crystal; space group; functional; remark; net magnetic moment μ [μB per atom]; observed
ScV2Ge; P4mm; r²SCAN; -; 0.2; -
NaReSiO6; P2/c; r2SCAN+rVV10; -; 0.0; -
AuSnBO4; P1; r2SCAN+rVV10; the magnetic order is undecided; 0.0; -
Sr2TeO5; I-4; r²SCAN; -; 0.0; -
NbP2Se7; Cmce; r2SCAN+rVV10; -; 0.0; -
Cu18Zn2O15; C2; r2SCAN+rVV10; -; 0.0; -
YMn3AlB; Amm2; r²SCAN; -; 0.0; -
MnNiSi; Pnma; r²SCAN; -; 1.0; saturation moment per atom = 0.773 μB (300 K, at 20 kOe)
Ta2VBi; I4/mcm; r2SCAN+rVV10; -; 0.0; -
Pt3S2; Pnnm; GGA-PBEsol; -; 0.0; -
Sc4CS3; P2/c; r²SCAN; -; 0.0; -
MnScF7; Imma; r2SCAN+U; -; 0.0; -
Cr3Ru13Si16; R3; r²SCAN; -; 0.2; -
MnZrSe3; P4/nmm; r2SCAN+rVV10; the magnetic order is undecided; 0.1; -
Re4Mn; R-3m; r²SCAN; -; 0.0; -
Rh3V2O10; P42/mnm; r²SCAN; -; 0.0; -
GaNbMoO7; P21/c; r2SCAN+rVV10; -; 0.0; -
MnCrF7; P21/c; r2SCAN+U+rVV10; the magnetic order is undecided; 0.0; -
Sr3PbSe4; Pm-3m; r2SCAN+rVV10; -; 0.0; -
Mg2Sc2Se5; P-3m1; r2SCAN+rVV10; -; 0.0; -
GaSnSbSe5; P63mc; r2SCAN+rVV10; -; 0.0; -
AgInS2; P21/m; r²SCAN; -; 0.0; -
RbBeSb; Cmce; r²SCAN; -; 0.0; -
Mn3Ni24Ge5; Pm-3m; r²SCAN; -; 0.6; -
Mo4Ir5Ge; Pmma; r²SCAN; -; 0.0; -
Li2SrCr2Se5; P2/c; r²SCAN; the magnetic order is undecided; 0.6; -
BaMgSn2Se6; P212121; r2SCAN+rVV10; -; 0.0; -
ZnFe2GeN4; P2221; r²SCAN; -; 0.0; -
TiRu2P3; P212121; r2SCAN+rVV10; -; 0.0; -
HoCoB5O10; P21/c; r2SCAN+U; "4f moments left out; the magnetic order is undecided"; 0.2; -
Fe3IrCd; P2/m; r²SCAN; -; 1.8; -
MgRu2Te5; Pmn21; r2SCAN+rVV10; -; 0.0; -